LAK on r2SCAN geometries run on amorphous InGaZnO4, O atom (neighbours Ga at 1.81 Å (which has 4 O), In at 2.06 Å (5 O), In at 2.14 Å (5 O); 2.72 Å from the defect) at interstitial H (charge -1; as H on metal; nearest metals In at 1.8 Å, In at 2.0 Å, Ga at 3.0 Å, Ga at 3.0 Å and In at 3.1 Å) (remark: such values missed their lab check; a learned potential made the glass; usually not the lowest form at this charge; includes a lasting rearrangement of the glass) finished: quadrupole coupling C_Q of ¹⁷O = 5.68 MHz, field-gradient asymmetry η = 0.48